* TaTiCoIn intermetallic (P4mm): PET-OMat-S (machine-learned potential) wavenumber of the lowest-lying optical phonon at the Brillouin zone centre (negative if imaginary) 84.32 cm^-1
* Ce4Pt3GeIn2 (Amm2): GGA-PBEsol wavenumber of the lowest-lying optical phonon at the Brillouin zone centre (negative if imaginary) 60.72 cm^-1
* tantalum tungsten tin sulfide (TaWSn2S8) (P3m1): rVV10 wavenumber of the lowest-lying optical phonon at the Brillouin zone centre (negative if imaginary) -58.97 cm^-1
* tantalum zirconium cobalt silicide (TaZrCoSi2) (C2/m): PET-OMat-S (machine-learned potential) wavenumber of the lowest-lying optical phonon at the Brillouin zone centre (negative if imaginary) 103.8 cm^-1
* WPt6Sn intermetallic (P4/mmm): GGA-PBEsol wavenumber of the lowest-lying optical phonon at the Brillouin zone centre (negative if imaginary) 54.55 cm^-1
* fluorite-type americium dioxide, +1.5% biaxial strain in the (001) plane: r²SCAN wavenumber of the lowest-lying optical phonon at the Brillouin zone centre (negative if imaginary) 327.0 cm^-1
* iron telluride (Fe3Te4) (C2/m): PET-OMat-S (machine-learned potential) (remark: not the ground state) wavenumber of the lowest-lying optical phonon at the Brillouin zone centre (negative if imaginary) 84.19 cm^-1
* C6H4BCl3N2Se (C2/m): r2SCAN+D3(BJ) wavenumber of the lowest-lying optical phonon at the Brillouin zone centre (negative if imaginary) 51.89 cm^-1